DFT results

Formula & Case & Theory & Remark & Shortest S–Al interatomic distance involving the solute [Å] & Shortest S–Sc interatomic distance involving the solute [Å] & Shortest S–O interatomic distance involving the solute [Å] & S solute Voronoi volume [Å³] \\
\hline
substitutional S on Al sites at the Al3Sc(111)/O-terminated α-quartz SiO2(0001) coincidence interface & optimal segregation site, A = 0.87 nm² per solute, coincidence lattice of 3:4 surface meshes, azimuthal rotation 30°, SiO2 strained by 1.7% and 1.7% & r2SCAN & an idealized interface, with no sites tried inside the SiO2; the partner has distorted; a lower structure may exist & 2.39 & 2.67 & 2.99 & 20.3 \\